- (110) face of bare molybdenum, ordered monolayer of the amine C12H27N (R-NH2 → RNH2*, R = dodecyl): optB88-vdW on rev-vdW-DF2 geometries (remark: not checked against measurements; a small difference, which magnifies errors) incremental reaction energy per added molecule (3.58 → 4.09 nm⁻², negative if exothermic) -1.9 eV, incremental reaction energy per added molecule (4.09 → 4.77 nm⁻², negative if exothermic) -2.1 eV
- (111) face of bare copper, ordered monolayer of the carboxylic acid C12H22O2 (R-COOH → RCOO* + ½ H2, R = undec-10-enyl): r2SCAN+rVV10 on rev-vdW-DF2 geometries (remark: not checked against measurements; a small difference, which magnifies errors) incremental reaction energy per added molecule (3.64 → 4.55 nm⁻², negative if exothermic) -1.6 eV, incremental reaction energy per added molecule (4.55 → 5.21 nm⁻², negative if exothermic) -1.8 eV
- bare α-Al2O3(0001), ordered monolayer of the sulfonic acid C6H6O3S (R-SO3H → RSO3* + H*, R = phenyl, H* on a surface anion): optB88-vdW on rev-vdW-DF2 geometries (remark: not checked against measurements; a small difference, which magnifies errors) incremental reaction energy per added molecule (2.56 → 3.41 nm⁻², negative if exothermic) -3.0 eV
- OH-terminated amorphous SiO₂ (4.1 OH nm⁻²), inhibitor layer of butanoic acid (bound by nPrCOOH + OH* → C4H7O2* + H2O), cell footprint 1.45 nm²: optB88-vdW//r2SCAN+rVV10 (remark: r2SCAN+rVV10 missed its lab check on layers' densities and losses; one patch of a glass that a learned potential made; the slab has a lower form) reaction energy per added molecule from 0 to 0.7 per nm² -0.46 eV, reaction energy per added molecule from 0.7 to 1.4 per nm² -0.16 eV, reaction energy per added molecule from 1.4 to 2.1 per nm² 0.04 eV, reaction energy per added molecule from 2.1 to 2.8 per nm² -0.23 eV, reaction energy per added molecule from 2.8 to 3.4 per nm² 0.03 eV, reaction energy per added molecule from 3.4 to 4.1 per nm² 0.33 eV
- bare tungsten(110), inhibitor layer of acetone (bound by acetone → C3H5O* + ½ H2), cell footprint 1.48 nm²: RPBE//r2SCAN+rVV10 (remark: r2SCAN+rVV10 missed its lab check on layers' densities and losses) reaction energy per added molecule from 0 to 0.7 per nm² -0.63 eV, reaction energy per added molecule from 0.7 to 1.3 per nm² -0.59 eV, reaction energy per added molecule from 1.3 to 2 per nm² -0.64 eV, reaction energy per added molecule from 2 to 2.7 per nm² -0.72 eV, reaction energy per added molecule from 2.7 to 4 per nm² 0.70 eV, reaction energy per added molecule from 4 to 4.7 per nm² 0.37 eV
- bare Ru(0001), inhibitor layer of dichlorodimethylsilane (bound by SiMe2Cl2 → SiC2H5Cl2* + ½ H2), 1.57 nm² cell: RPBE//r2SCAN+rVV10 (remark: r2SCAN+rVV10 missed its lab check on layers' densities and losses; a denser layer of further products may form; a molecule has in effect broken) reaction energy per added molecule from 1.9 to 2.5 per nm² 1.05 eV
- adsorbate-free monoclinic HfO₂(1̄11) surface, ordered monolayer of the thiol C11H24S (R-SH → RS* + H*, R = undecyl, H* on a surface anion): r2SCAN+rVV10 on rev-vdW-DF2 geometries (remark: not checked against measurements; a small difference, which magnifies errors; at one density or more, protons moved, so the layer isn't quite the equation's product) incremental reaction energy per added molecule (2.29 → 4.58 nm⁻², negative if exothermic) -1.7 eV